{"formula": "a-SiO2 slab with 4.1 surface OH per nm²", "case": "reaction O-H* + Ru(tmm)(CO)3 → O-Ru(CO)3(tmm·H)* (Ru(tmm)(CO)3 = tricarbonyl(trimethylenemethane)ruthenium) at a full inhibitor layer of methanesulfonic acid (bound by MeSO3H + OH* → CH3SO3* + H2O; 3.4 per nm²), less one molecule per cell,, A = 1.45 nm², P = 10 Pa", "xc": "transition-state theory on HSE06-D3(BJ)//r²SCAN+rVV10", "remark": "not checked against measurements; from a constrained structure, not a true saddle; one patch of a glass that a learned potential made; the product can fall back, so it assumes a further step that takes 1 s; the slab has a lower form; with estimated vibrations", "log10 of the net rate per site in s⁻¹, ignoring competing reactions (150 °C)": -15.0, "log10 of the net rate per site in s⁻¹, ignoring competing reactions (250 °C)": -14.9, "log10 of the net rate per site in s⁻¹, ignoring competing reactions (350 °C)": -14.8}